Calculated properties

r²SCAN gives strontium orthogermanate (Sr₂GeO₄) (No. 11) a volume per atom of 16 Å^3/atom.
WC predicts that Nb₃Mn₂Ag (No. 123) has a N(E) within ~0.4 eV of E_F of 0.788 states/eV per atom.
GGA-PBEsol predicts that BeHgS2 (Pmc21) (remark: without LO-TO splitting) has a highest phonon wavenumber at q = 0 (without LO–TO splitting) of 574 cm⁻¹.
RPA@r2SCAN predicts that arsenic sulfoiodide (AsSI) (No. 11) has a formation energy of -0.3 eV/atom.
GGA-PBEsol predicts that Ag2MnSnS4 (I-42m) has a magnetic moment of 0.0 μB/atom.
HSE gives Cd₆ZnTe₇ (No. 160) a formation energy of -0.6 eV/atom.
r²SCAN predicts that InB₄PSbAs₃ (No. 1) has a formation energy of 0.1 eV/atom.
GGA-PBEsol predicts that Mg₂Hg₃O₅ (No. 139) has a N(E) within ~0.2 eV of E_F of 0.274 states/eV per atom.